Calculated properties

Q: What does r2SCAN-L give for a (001)-oriented surface of V3B3C in Cmcm (7.4 Å thick layer)?
A: The work function is 4.45 eV.

Task: estimate the GGA-PBEsol result for a (10-10) film of Hf6CuTe2 (about 13 Å thick (on the ordered crystal's own axes)).
Answer: work function 3.77 eV

Task: estimate the rMS-RPBEl result for a (100)-oriented surface of RuCo2Cu in I-4m2 (5.3 Å thick layer).
Answer: work function 4.39 eV

Task: estimate the GGA-PBEsol result for the (100) surface of Sc4RuCo in I422 (15.6 Å film).
Answer: work function 2.56 eV

Task: estimate the LDA result for a (11-20)-oriented surface of C40 tantalum disilicide (10.3 Å thick layer).
Answer: work function 4.27 eV
As measured, TaSi2 (P6222) has a work function of 4.71 eV (298 K).

Task: estimate the r2SCAN+rVV10 result for a (11-20)-oriented surface of CoCuSnBi in P3m1 (6.1 Å thick layer).
Answer: work function 4.43 eV

Task: estimate the LDA result for the (10-10) surface of Zr3NiCu2Al3 in P-62m (11.2 Å film).
Answer: work function 3.66 eV

Q: What does N12 give for a (110)-oriented surface of YAg2Al2 in P4/nmm (4.2 Å thick layer)?
A: The work function is 3.81 eV.

Q: What does r²SCAN give for a (11-20)-oriented surface of Sc2NS in P63/mmc (5.0 Å thick layer)?
A: The work function is 2.64 eV.

Task: estimate the r2SCAN+SOC result for a (0001)-oriented surface of VRu3 in P63/mmc (6.3 Å thick layer).
Answer: work function 4.68 eV

Task: estimate the HSEsol result for the (11-20) surface of CoNi3 in P-6m2 (7.4 Å film) (remark: doubtful: the cells may be in different spin or electronic states, so their differences needn't come from the stated change).
Answer: work function 4.30 eV

Q: What does vdW-DF3-opt1 give for a (001)-oriented surface of michenerite (PdBiTe) (13.3 Å thick layer)?
A: The work function is 4.62 eV.

Q: What does HSE give for the (110) surface of PtAl3 in Pnma (7.6 Å film)?
A: The work function is 4.21 eV.

Task: estimate the r²SCAN result for a (010)-oriented surface of ZrMnGe in Pnma (3.7 Å thick layer).
Answer: work function 4.02 eV

Task: estimate the rVV10 result for a sheet of Hf3Ta2S2Se8 in Cm (1 layer).
Answer: work function 5.33 eV

Task: estimate the optPBE-vdW result for the (001) surface of NbMo in Fd-3m (12.8 Å film).
Answer: work function 3.96 eV

Task: estimate the HSE result for a (100)-oriented surface of NbWMo3 in I4mm (9.5 Å thick layer).
Answer: work function 3.89 eV

Task: estimate the r²SCAN result for a (010)-oriented surface of TiW2NbO8 in Cmm2 (10.3 Å thick layer).
Answer: work function 4.05 eV

Q: What does HSE give for the (100) surface of Sr2CuO2ClI in I4mm (9.9 Å film)?
A: The work function is 4.65 eV.

Q: What does r²SCAN give for a (010)-oriented surface of NbRhNi in Amm2 (3.6 Å thick layer)?
A: The work function is 4.16 eV.

Task: estimate the HSE06+D3(BJ) result for an atomically thin sheet of HfSTe in P2/m (4 monolayers) (remark: doubtful).
Answer: work function 4.97 eV

Task: estimate the r²SCAN result for a (110)-oriented surface of MnP-type vanadium monosulfide (4.1 Å thick layer).
Answer: work function 4.33 eV

Task: estimate the HSE result for the (010) surface of TiCo2NiSi2 in P21/m (5.4 Å film).
Answer: work function 4.57 eV

Q: What does HSEsol give for the (100) surface of HfZrMo in I4mm (8.4 Å film)?
A: The work function is 3.28 eV.

Task: estimate the BEEF-vdW result for a (100)-oriented surface of Nb2Ir2In in P4/mbm (3.8 Å thick layer).
Answer: work function 4.57 eV

Q: What does r²SCAN give for a (110)-oriented surface of Mg4NbPd5 in P4/mmm (8.3 Å thick layer)?
A: The work function is 4.10 eV.

Q: What does r2SCAN+SOC give for a (10-10)-oriented surface of La2Cu3Al in P63/mmc (9.6 Å thick layer)?
A: The work function is 2.29 eV.

Q: What does GGA-PBEsol give for a (001)-oriented surface of Ti3Zn2O in P4132 (6.7 Å thick layer)?
A: The work function is 3.73 eV.

Q: What does HISS+SOC give for the (110) surface of VMo in Pm-3m (12.9 Å film)?
A: The work function is 4.74 eV.

Q: What does HISS give for a (10-10)-oriented surface of PdCu in R-3m (9.3 Å thick layer)?
A: The work function is 4.78 eV.

Q: What does GGA-PBEsol give for a (100)-oriented surface of SrRh2SiAs in I4mm (8.2 Å thick layer)?
A: The work function is 3.97 eV.

Q: What does vdW-DF-cx give for the (001) surface of AuAg in Pmma (20.0 Å film)?
A: The work function is 4.90 eV.